First-principles data

| compound | system | functional | remark | E(Al in the given layer) − E(Al at the film center) [eV per Al] |
|---|---|---|---|---|
| M-phase (P21/c) HfO2 (111) film with 6 layers of metal ions and vacuum on both sides | no adsorbates, 1 Al substituting for Hf and 1 H_i per 49 Å² supercell, dopants in the second cation plane | PBEsol on r2SCAN+rVV10 geometries | the same calculation in r2SCAN+rVV10 missed its lab check | -0.157 |